First-principles data

Q: What does r²SCAN+rVV10 give for the etch step Br2(g) → Br (on 1 Ga) + Br (on 1 N) (Br2 breaking its Br-Br bond) on bare GaN(10-10) (0.99 nm² cell) (remark: charges from the smooth valence density)?
A: The Bader charge on the reacting Ga in the TS is 1.55 e and the Bader charge on the reacting N in the TS is -1.53 e.

Task: estimate the r²SCAN+rVV10 result for the reaction H* + H* → H2(g) (recombinative desorption) at two bonded surface atoms (Ga-H and As-H) on otherwise clean GaAs(111)A-2×2 (1.66 nm² cell).
Answer: Bader charge on the reacting Ga atom in the transition state 0.77 e and Bader charge on the reacting As atom in the transition state -0.48 e